## AlTaTiC (P63mc)
r2SCAN+SOC results
density of states within about 0.2 eV of the Fermi energy: 0.333 states/eV per atom

## ZnCuIrEu (R3m)
PBEsol+SOC results
density of states within about 0.2 eV of the Fermi energy: 1.689 states/eV per atom
maximum local spin moment: 6.416 μ_B
magnitude of the largest atomic orbital magnetic moment: 0.512 μ_B

## MoNbN (P4/nmm), (001)-plane biaxial strain: +1%
HSE06 hybrid DFT results
density of states within about 0.2 eV of the Fermi energy: 0.268 states/eV per atom
ΔE vs. the undeformed cell: 4.974 meV per atom
average in-plane stress (σxx + σyy)/2 (tensile > 0): 6.657 GPa

## Cu4NiCo (P4/mmm)
DFT (PBEsol) results
density of states within about 0.2 eV of the Fermi energy: 0.726 states/eV per atom
spin polarisation near the Fermi level: -34.97 %
maximum local spin moment: 1.647 μ_B

## B2 AlCo (Pm-3m), shear strain of +3% between the [001] and [110] directions
DFT-LDA results
density of states within about 0.2 eV of the Fermi energy: 0.463 states/eV per atom
mean Fermi speed: 3.205 10⁵ m/s
ΔE vs. the undeformed cell: 4.995 meV per atom
shearing stress: 4.888 GPa

## PtTaS3Se (P3m1)
DFT-LDA results
density of states within about 0.2 eV of the Fermi energy: 0.363 states/eV per atom

## RuTi2B2 (P4/mbm)
DFT-LDA results
density of states within about 0.2 eV of the Fermi energy: 0.218 states/eV per atom

## SnIrCa (P4/nmm), under biaxial strain of +3% in the (001) plane, other dimensions fixed
TASK results
density of states within about 0.2 eV of the Fermi energy: 0.509 states/eV per atom

## TiRhCo4 (F-43m)
rev-vdW-DF2 results
density of states within about 0.2 eV of the Fermi energy: 1.327 states/eV per atom
spin polarisation near the Fermi level: -66.13 %
maximum local spin moment: 1.511 μ_B

## Ni2Pt3Ru (P3m1), lattice fixed to that of RuCo3Ni2
optB88-vdW results
density of states within about 0.2 eV of the Fermi energy: 1.338 states/eV per atom
spin polarisation near the Fermi level: -30.78 %
maximum local spin moment: 0.503 μ_B

## Al4Cu5W (P4/mmm)
OFR2 results
density of states within about 0.2 eV of the Fermi energy: 0.241 states/eV per atom

## Al3PdTi2 (R-3m)
HSE12s results
density of states within about 0.2 eV of the Fermi energy: 0.330 states/eV per atom
spin polarisation near the Fermi level: -19.34 %
maximum local spin moment: 1.158 μ_B

## AgLaPtAu (R3m)
r2SCAN meta-GGA results
density of states within about 0.2 eV of the Fermi energy: 0.307 states/eV per atom
mean Fermi speed: 6.741 10⁵ m/s
direction-averaged Drude plasma frequency: 4.359 eV
unscreened plasma energy in the basal plane: 4.975 eV
c-axis Drude plasma frequency: 2.741 eV
(ρλ)_avg over directions: 19.87 10⁻¹⁶ Ω m²

## ZnNb5 (P-62m), lattice fixed to that of Zr5Zn
HSE06 hybrid DFT results
density of states within about 0.2 eV of the Fermi energy: 0.980 states/eV per atom

## YZrSn (P4/nmm)
r2SCAN+rVV10 results
density of states within about 0.2 eV of the Fermi energy: 0.664 states/eV per atom

## Al5N2Sb3 (Imm2)
DFT (PBEsol) results
density of states within about 0.2 eV of the Fermi energy: 0.255 states/eV per atom